Computed values

## monoclinic CrTa4VB6 (space group P2/m)
PBEsol results
remark: without LO-TO splitting
highest Γ-point phonon frequency: 701 cm-1

## CsHBr2 (space group I4/mcm)
DD-r2SCANH results
calculated direct gap E_g,dir: 7.340 eV

## tetragonal Hg2Sn2S3Te (space group P4mm)
TPSS results
optical reflectivity at a wavelength of 589 nm: 46.70 %
index of refraction n for 589 nm light: 3.883
optical extinction coefficient at a wavelength of 589 nm: 2.301
index of refraction n for 193 nm light: 1.261
optical extinction coefficient at a wavelength of 193 nm: 1.603

## Ti4CoNiAl5 (space group Pm), -1% biaxial strain in the (010) plane
BLYP results
calculated band gap E_g: 0.00 eV

## orthorhombic SrCo2B2 (space group Fddd)
r²SCAN results
volume per atom: 12.8 Å³/atom

## MoSi2-type Au2Al
PBEsol results
bulk modulus: 155 GPa

## monoclinic Ba2Au6Tl5In (space group Pm)
HSE06 results
remark: doubtful: it includes the strain energy of another functional's geometry
ΔE_f: -0.37 eV/atom

## rhombohedral Sb3Al5PAs7 (space group R3m)
PBEsol results
ΔE_f: -0.13 eV/atom

## tetragonal TaRhPdZn (space group I-4m2)
PET-OMat-S (machine-learned potential) results
remark: without LO-TO splitting
highest Γ-point phonon frequency: 205 cm-1

## monoclinic RhTeBr (space group C2/m)
r2SCAN+D3(BJ) results
remark: doubtful
average electron effective mass: 0.40 m0

## trigonal HgS (mercuric sulfide) (space group P3m1)
HSE06 results
calculated direct gap E_g,dir: 0.398 eV
lab value: HgS (red HgS, P3121): band gap 2.1 eV

## NiAs-type barium monoxide, (11-20) plane strained biaxially by -1.6%
revM06 results
onset of the high-absorption region (α ≥ 10/μm): 6.278 eV
optical reflectivity at a wavelength of 589 nm: 9.826 %
index of refraction n for 589 nm light: 1.913
optical extinction coefficient at a wavelength of 589 nm: 0.000
index of refraction n for 193 nm light: 2.359
optical extinction coefficient at a wavelength of 193 nm: 0.162
lab value: unstrained BaO (rock-salt, Fm-3m): refractive index 1.98 (at 589 nm)

## hcp lanthanum (space group P63/mmc)
PBEsol+U results
N(E) within ~0.2 eV of E_F: 1.829 states/eV per atom
average electron speed at the Fermi level: 3.584 10⁵ m/s

## Fe4CoPt3B4 (space group Amm2)
PET-OMat-S (machine-learned potential) results
volume per atom: 10.5 Å³/atom

## B2PAs (space group P3m1)
HSE06@PBE results
calculated band gap E_g: 1.68 eV

## LuInAl2O6 (space group P4/mmm)
HSE06 results
remark: doubtful: it includes the strain energy of another functional's geometry
ΔE_f: -2.55 eV/atom

## monoclinic NbCrW4CN5 (space group Pm)
r2SCAN-L results
remark: doubtful: it includes the strain energy of another functional's geometry
ΔE_f: -0.50 eV/atom

## orthorhombic MgGa2Te4 (space group Aem2)
HSE12 results
remark: doubtful: it includes the strain energy of another functional's geometry
configurational energy (I-42m ordering taken as zero): -12.32 meV per atom

## orthorhombic Ga3BP4 (space group Amm2)
r²SCAN results
ΔE_f: -0.34 eV/atom

## trigonal Bi2SbTe3 (space group P-3m1), -1.5% axial strain in the [0001] direction
vdW-DF3-opt1 results
volume per atom: 33.1 Å³/atom

## C2H6Hg (space group P21/c), at 2 GPa
MS0 results
remark: doubtful
reciprocal of the direction-averaged inverse hole effective mass: 1.818 m0

## orthorhombic Ta3Ru4Cu (space group Pmmm), -2% axial strain in the [001] direction
PBEsol results
volume per atom: 14.7 Å³/atom

## trigonal In2Ga3Al3As8 (space group P3m1), (10-10) plane strained biaxially by -2.4%
HSE06 results
lattice parameter c: 26.25 Å
D_calc: 4.950 g cm⁻³
mean nearest-neighbour distance: 2.446 Å
minimum first-shell coordination distance d_min of Al: 2.432 Å
longest Al–X distance (X = first-shell neighbor): 2.481 Å

## Zn3STe2 (space group C222), -2.25% biaxial strain in the (001) plane
PBEsol results
calculated direct gap E_g,dir: 0.363 eV